At the r²SCAN on HSE06 geometries level, a zinc substitutional on germanium in rutile GeO2 (charge 0, spin 1, about Cs symmetry, nucleus: O with 2 Ge at 1.95 to 1.97 Å and 1 Zn at 2.09 Å, with the most spin) shows a quadrupole coupling eQVzz/h of ¹⁷O of 0.89 MHz and a net spin on the atom (in its Voronoi cell) of 0.528 electrons.

At the r²SCAN on HSE06 geometries level, a titanium substitutional on hafnium next to a fluorine substitutional on oxygen in ferroelectric orthorhombic HfO2 (charge -1, spin 1, on the O site with 3 Hf at a mean 2.10 Å, about C1 symmetry, nucleus: O with 3 Hf at 2.10 to 2.16 Å and 1 Ti at 2.16 Å, 2.16 Å from the atom with the most spin) (remark: the electron may be partly the host's own) shows a quadrupole coupling eQVzz/h of ¹⁷O of -1.36 MHz and a net spin on the atom (in its Voronoi cell) of 0.032 electrons.

According to r²SCAN on HSE06 geometries, silicon on the hafnium site next to a nitrogen substitutional on oxygen in HfSiO4 (No. 141) (charge -2, spin 1/2, about C1 symmetry, nucleus: O with 1 Si at 1.60 Å and 1 Hf at 2.11 Å, 2.5 Å from the atom with the most spin) has a quadrupole coupling eQVzz/h of ¹⁷O of -2.33 MHz and a net spin on the atom (in its Voronoi cell) of 0.051 electrons.

At the r²SCAN on HSE06 geometries level, a tungsten substitutional on hafnium next to a fluorine substitutional on oxygen in ordered Hf0.5Zr0.5O2 (No. 7) (polar orthorhombic phase, Hf and Zr in alternate (001) planes, charge -1, spin 1, on the O site with 2 Hf and 1 Zr at a mean 2.11 Å, about C1 symmetry, nucleus: O with 2 Zr at 2.13 to 2.25 Å, 1 W at 2.15 Å and 1 Hf at 2.21 Å, 2.15 Å from the atom with the most spin) shows a quadrupole coupling eQVzz/h of ¹⁷O of 1.36 MHz and a net spin on the atom (in its Voronoi cell) of 0.086 electrons.

At the r²SCAN on HSE06 geometries level, Hf on Y's site next to interstitial H in cubic Y2O3 (Ia-3) (charge -1, spin 1/2, on the Y site with 6 O at a mean 2.28 Å, about C1 symmetry, nucleus: O with 4 Y at 2.22 to 2.29 Å, 4.46 Å from the atom with the most spin) shows a quadrupole coupling eQVzz/h of ¹⁷O of -0.97 MHz and a net spin on the atom (in its Voronoi cell) of 0.064 electrons.

At the DD-PBE0 on HSE06 geometries level, Al on Zr's site next to C on O's site in monoclinic ZrO2 (P21/c) (charge +2, spin 1/2, on the O site with 3 Zr at a mean 2.09 Å, about C1 symmetry, nucleus: O with 1 Al at 1.88 Å and 3 Zr at 2.19 to 2.30 Å, 2.72 Å from the atom with the most spin) (remark: the sign means little, as η is near 1) shows a quadrupole coupling eQVzz/h of ¹⁷O of 0.92 MHz.

According to r²SCAN on HSE06 geometries, a magnesium vacancy next to a gallium substitutional on magnesium in rock-salt MgO (charge +1, spin 1, about C2v symmetry, nucleus: O with 6 Mg at 2.08 to 2.15 Å, 2.93 Å from the atom with the most spin, mean of 4 alike) has a quadrupole coupling eQVzz/h of ¹⁷O of -0.77 MHz and a net spin on the atom (in its Voronoi cell) of 0.038 electrons.

At the DD-PBE0 on HSE06 geometries level, a nitrogen substitutional on oxygen next to a magnesium substitutional on aluminum in alpha-Al2O3 (charge 0, spin 1, about C1 symmetry, nucleus: O with 3 Al at 1.83 to 1.94 Å and 1 Mg at 2.07 Å, 2.7 Å from the atom with the most spin) (remark: the sign means little, as η is near 1) shows a quadrupole coupling eQVzz/h of ¹⁷O of 2.49 MHz.

At the r²SCAN on HSE06 geometries level, a nickel substitutional on silicon in sinoite (Si2N2O) (charge -1, spin 3/2, about C1 symmetry, nucleus: O with 1 Si at 1.59 Å and 1 Ni at 1.78 Å, 1.78 Å from the atom with the most spin) shows a quadrupole coupling eQVzz/h of ¹⁷O of -3.50 MHz and a net spin on the atom (in its Voronoi cell) of 0.216 electrons.

At the r²SCAN on HSE06 geometries level, Ag on Zn's site next to a vacancy of Zn in wurtzite ZnO (P63mc) (charge -2, spin 1/2, about Cs symmetry, nucleus: O with 2 Zn at 1.89 Å and 1 Ag at 1.97 Å, 1.97 Å from the atom with the most spin) (remark: the sign means little, as η is near 1) shows a quadrupole coupling eQVzz/h of ¹⁷O of 5.59 MHz.

According to r²SCAN on HSE06 geometries, hydrogen at an interstitial site next to an iron substitutional on gallium in β-Ga2O3 (charge 0, spin 2, on the Ga site with 6 O at a mean 2.00 Å, about C1 symmetry, nucleus: O with 3 Ga at 1.85 to 2.08 Å and 1 Fe at 2.07 Å, 2.07 Å from the atom with the most spin) has a quadrupole coupling eQVzz/h of ¹⁷O of -3.03 MHz and a net spin on the atom (in its Voronoi cell) of 0.061 electrons.

At the r²SCAN on HSE06 geometries level, a rhodium substitutional on gallium in InGaZnO4 (No. 10) (Ga and Zn ordered in rows, charge -1, spin 1/2, about Cs symmetry, nucleus: O with 2 Ga at 1.87 to 2.15 Å and 2 Zn at 1.99 Å, 3.67 Å from the atom with the most spin) shows a quadrupole coupling eQVzz/h of ¹⁷O of -2.43 MHz and a net spin on the atom (in its Voronoi cell) of 0.010 electrons.